DFT-PBEsol run on AlGaNiPd (space group #99) finished: lowest optical phonon at the zone centre (negative if imaginary) = 106.2 cm⁻¹
DFT (LDA) run on Mg4CdO5 (space group Immm) finished: lowest optical phonon at the zone centre (negative if imaginary) = 106.6 cm⁻¹, mean electronic relative permittivity = 3.672, long-wavelength refractive index (mean over directions) = 1.916
PET-OMAD-S+D3(BJ) (machine-learned potential) run on ScSbSeTe2 (space group R3m) finished: lowest optical phonon at the zone centre (negative if imaginary) = 58.94 cm⁻¹
EAM (force field) run on Ni₉PtFe₂ (space group #164) finished: lowest optical phonon at the zone centre (negative if imaginary) = 85.13 cm⁻¹
PET-OMat-S (machine-learned potential) run on In2PAs (space group R-3m) finished: lowest optical phonon at the zone centre (negative if imaginary) = 39.36 cm⁻¹
Stillinger-Weber (force field) run on ordered CdS₀.₆Se₀.₂Te₀.₂ (space group #160) finished: lowest optical phonon at the zone centre (negative if imaginary) = 41.54 cm⁻¹
DFT-PBE run on Sc₂CaCO₂ (space group #139) finished: lowest optical phonon at the zone centre (negative if imaginary) = 116.0 cm⁻¹
MACE-MPA-0 (machine-learned potential) run on Mg4ZnO5 (space group C2/m) finished: lowest optical phonon at the zone centre (negative if imaginary) = 136.0 cm⁻¹
SevenNet-0 (machine-learned potential) run on TiCrN2 (space group P4/mmm) finished: lowest optical phonon at the zone centre (negative if imaginary) = 91.59 cm⁻¹
PET-OMat-S (machine-learned potential) run on Ga2Al3As5 (space group Cm) finished: lowest optical phonon at the zone centre (negative if imaginary) = 44.42 cm⁻¹
DFT-PBEsol run on WNbSi₄ (space group #12) finished: lowest optical phonon at the zone centre (negative if imaginary) = 171.2 cm⁻¹
PET-OMat-S (machine-learned potential) run on Pd₆GeSi₂ (space group #189) finished: lowest optical phonon at the zone centre (negative if imaginary) = 25.89 cm⁻¹